With r²SCAN, we obtain for a Ga atom (neighbours O at 1.84, 1.86, 1.88 and 1.89 Å; nearest metal Ga at 3.14 Å; 4.95 Å from the defect) at an O vacancy with one H 3.0 Å away (charge 0; as a hydroxyl; the missing O was bonded to 1 In and 2 Ga; the metals nearest to the vacant site are Ga at 1.4 Å, In at 1.7 Å, Ga at 1.7 Å, Ga at 3.3 Å and Ga at 3.4 Å) in In-Ga-Zn oxide (amorphous, 1:4:1 metal atomic ratio) (remark: not checked against measurements; a learned potential made the glass; it may ionize in a larger cell; this method's Ga and In couplings were 30 to 70% too small in two measured radicals; the isotropic part lacks core polarization) an isotropic ⁶⁹Ga hyperfine coupling of 248 MHz, a principal ⁶⁹Ga hyperfine value (smallest in size) of 244 MHz, a principal ⁶⁹Ga hyperfine value (middle in size) of 244 MHz and a principal ⁶⁹Ga hyperfine value (largest in size) of 257 MHz.

Calculations on a Ga atom (bonded to 5 O; 3.48 Å from the defect) at an O vacancy holding one H (charge +1; as H on metal; the missing O was bonded to 2 Ga and 1 Zn; nearest metals Ga at 2.0 Å, Ga at 2.0 Å, Zn at 2.6 Å, Ga at 3.1 Å and Ga at 3.3 Å) in gallium zinc oxide (amorphous, 5 Ga per 1 Zn) with r²SCAN (remark: such values missed their lab check; a learned potential made the glass; the sign means little, as η is near 1) yield a quadrupole coupling C_Q of ⁷¹Ga of 17.1 MHz and a field-gradient asymmetry η of 0.99.

Calculations on lithium on the gallium site paired with oxygen on the nitrogen site (LiGa–ON) in wurtzite GaN in P63mc (net spin 1 μB at charge 0 and 0 μB at charge -1) with DD-r2SCAN yield a mass-weighted displacement ΔQ between the charge states (0/-1) of 1.90 amu^½ Å and a largest displacement of an atom between the charge states (0/-1) of 0.27 Å.

With a mean-field microkinetic model on optB88-vdW//rev-vdW-DF2 (worse than guessing on published processes), we obtain for thermal ALD of Mo5Si3 on Si-terminated Mo5Si3(110) from Mo(CO)6, then SiH3N(CH3)2 (doses: 10 Pa for 2 s then 100 Pa for 10 s, with 5 s purges) (remark: this model missed its lab check; growth from the precursor alone may be false; the model has no sink for the precursor's carbon, so any that stays limits growth; saturation is unsure, as dense layers rebuild the surface; no growth of Mo5Si3, with solid SiC favoured; that may be false, as this functional puts deposition too far uphill) a net Mo growth per cycle (300 °C) of 0.00 atoms/nm², a net Si growth per cycle (300 °C) of 0.00 atoms/nm², a net Mo growth per cycle (400 °C) of 0.00 atoms/nm² and a net Si growth per cycle (400 °C) of 0.00 atoms/nm².